Simulation summary

r2SCAN+rVV10 predicts that AlCl₃ on bare La₂O₃(0001) in its hexagonal polymorph (undissociated, 0.83 molecules/nm²) has a shortest bond length between an Cl atom of the adsorbate and an La atom of the surface of 3.18 Å, a shortest bond length between an Al atom of the adsorbate and an O atom of the surface of 1.74 Å and a largest Al-Cl bond length change upon adsorption of 0.084 Å.